Computed values

| Compound | Symmetry | Method | Shear modulus [GPa] | Young's modulus [GPa] | Lateral contraction ratio ν | Mass density [g/cc] | B [GPa] | Universal anisotropy factor AU | experiment |
|---|---|---|---|---|---|---|---|---|---|
| Sr2CdTeO6 | P21/c | r2SCAN | 52.8 | 139 | 0.32 | 6.16 | 128 | 0.15 | - |
| Ca4LaMg5 | P4/mmm, no. 123 | r2SCAN | 15.8 | 39.8 | 0.26 | 2.22 | 27.6 | 3.3 | - |
| HfZrAgAu | P4mm | r2SCAN | 58.4 | 153 | 0.31 | 12.2 | 133 | 0.77 | - |
| Ca3Mg4Ge4 | Immm, no. 71 | r2SCAN | 41.5 | 98.5 | 0.19 | 3.43 | 52.5 | 0.37 | - |
| CaBiRhO6 | P-31c, no. 163 | r2SCAN | 43.9 | 115 | 0.31 | 6.06 | 86.4 | 0.92 | - |
| Lu7Ni2Te2 | Imm2, no. 44 | r2SCAN | 36.7 | 93.5 | 0.27 | 9.91 | 68.5 | 0.21 | - |
| NbVNi | Amm2, no. 38 | r2SCAN | 84.4 | 223 | 0.32 | 8.10 | 208 | 0.05 | - |
| MgRhGe | I4/mmm, no. 139 | r2SCAN | 52.4 | 134 | 0.28 | 6.52 | 104 | 0.67 | - |
| Zr6In2C | P4/mmm, no. 123 | r2SCAN | 62.6 | 158 | 0.26 | 7.07 | 111 | 0.21 | - |
| NaAl(SeO4)2 | C2/m, no. 12 | r2SCAN | 35.4 | 84.7 | 0.20 | 3.68 | 34.8 | 2.2 | - |
| Sc12Ni6P | Im-3, no. 204 | r2SCAN | 31.6 | 83.9 | 0.33 | 4.33 | 81.9 | 0.09 | - |
| La6Ge2Sb3Te | C2/m, no. 12 | r2SCAN+rVV10 | 28.4 | 73.1 | 0.29 | 6.13 | 57.5 | 2.1 | - |
| Ti4Sn2N | I4/mmm, no. 139 | r2SCAN | 39.9 | 108 | 0.35 | 6.19 | 124 | 1.9 | - |
| Ti8ON4 | P-4m2, no. 115 | r2SCAN | 87.9 | 232 | 0.32 | 5.05 | 212 | 0.54 | - |
| CsV2O5 | P21/c, no. 14 | r2SCAN+U | 18.1 | 44.8 | 0.24 | 3.79 | 23.1 | 1.3 | density 3.87 g/cm³ (monoclinic) |
| Ca5LaPd6 | Cmmm, no. 65 | r2SCAN | 24.6 | 65.0 | 0.32 | 6.11 | 61.4 | 0.06 | - |